Computed values

1. Sr2HfZrO6 (P21/c): DFT-r2SCAN formation energy -3.6 eV per atom
2. Cr3Ta9S16 (chromium tantalum sulfide) (P-3m1): DFT-r2SCAN formation energy -1.1 eV per atom
3. Cu3BSe3 (Pnma): HSE06+D3 formation energy -0.1 eV per atom
4. Hf4TaC4N (C2/m): DFT-r2SCAN formation energy -1.2 eV per atom